Computed values

tetragonal BaLa<sub>2</sub>CdSe<sub>5</sub> (I4/mcm) was studied in r2SCAN+rVV10, where its mean atomic volume equals 28.3 Å³ per atom.
The (11-20) surface of Li3Sr2Bi (R-3m) was studied in RPBE (remark: on (11−20), next to Li and Sr, at a higher saddle than the lowest, with the bond at 1.17 Å), where its N<sub>2</sub> dissociation TS energy (RPBE) equals 0.05 eV.
Within r2SCAN meta-GGA, interstitial H in Ir4Sb3Te5 (R3) is found to have a H–host binding energy for a single guest atom of -0.76 eV, a ΔV on adding one H atom of 3.1 Å³ and a change in total cell magnetisation on addition of one hydrogen atom of 0.00 μB.
Within HSE06 hybrid DFT, orthorhombic Ba<sub>2</sub>MgO<sub>3</sub> (Immm) is found to have a computed smallest direct band-gap energy E<sub>g</sub>,dir of 3.04 eV.